{"formula": "Hf3S5Te", "sg": "P31m", "case": "sheet, 1 layer", "xc": "HSE06+D3", "computed Eg (direct) [eV]": 2.205}
{"formula": "Ca2GeS4", "sg": "Fddd", "case": "(001) surface plane, film 7.5 angstroms in thickness", "xc": "HSE06", "computed Eg (direct) [eV]": 3.519}
{"formula": "WHfBaN4", "sg": "P21/m", "xc": "HSE06", "computed Eg (direct) [eV]": 3.060}
{"formula": "RbBS3", "sg": "P21/c", "case": "(001) surface plane, film 5.6 angstroms in thickness", "xc": "HISS", "computed Eg (direct) [eV]": 3.834}
{"formula": "NbTl2CsTe4", "sg": "I-42m", "case": "(001) surface plane, film 18.0 angstroms in thickness", "xc": "HSE06", "computed Eg (direct) [eV]": 2.361}
{"formula": "Sb4Se3Te3", "sg": "Cm", "case": "nanosheet, thickness 1 layer", "xc": "HSE06@PBE", "computed Eg (direct) [eV]": 1.210}
{"formula": "B2NAs", "sg": "C2", "case": "nanosheet, thickness 1 layer", "xc": "r2SCAN+rVV10", "computed Eg (direct) [eV]": 1.526}
{"formula": "ScBi3Se6", "sg": "P21/m", "xc": "HSE06", "computed Eg (direct) [eV]": 1.427, "hole effective mass mh* harmonically averaged over directions [m_e]": 0.774}
{"formula": "HfWO4", "sg": "I41md", "case": "(110) surface, 9.6 Å film", "xc": "HSE06", "computed Eg (direct) [eV]": 0.328}
{"formula": "Mg2C", "sg": "Fm-3m", "case": "(111) surface plane, film 18.8 angstroms in thickness", "xc": "BEEF-vdW", "computed Eg (direct) [eV]": 0.689}
{"formula": "ZnTeMoO6", "sg": "P21212", "xc": "HSE06+D3", "computed Eg (direct) [eV]": 4.418}
{"formula": "ScBN2", "sg": "P3m1", "case": "(11-20) surface plane, film 6.1 angstroms in thickness", "xc": "HSE06", "computed Eg (direct) [eV]": 1.939}